DFT results

one Ru atom on free-standing monolayer 1H-MoS$_{2}$ with one S vacancy in the top face, under 6% biaxial tensile strain, where it lands from above, in a periodic sheet of 80 atoms / HSE06+rVV10 on r2SCAN+rVV10 geometries / highest filled level relative to the vacuum (on the atom's side): -6.01 eV / lowest empty level relative to the vacuum (on the atom's side): -5.17 eV
amorphous InGaZnO$_{4}$ (a-InGaZnO$_{4}$), In atom (bonded to 6 O; to 5 O without the defect; 2.65 Å from the defect) at interstitial H (charge +1; as a hydroxyl; nearest metals In at 2.6 Å, In at 2.7 Å, Ga at 3.0 Å, Ga at 3.0 Å and Zn at 3.4 Å) / HSE06 on r2SCAN geometries (remark: such values missed their lab check, which had only other elements; a learned potential made the glass) / quadrupole coupling C_Q of ¹¹⁵In: 356 MHz